DFT results

Within r2SCAN+rVV10, LaBi3S6 (P21/m) is found to have a calculated Eg^dir of 1.66 eV and a calculated band gap including spin-orbit coupling of 0.99 eV.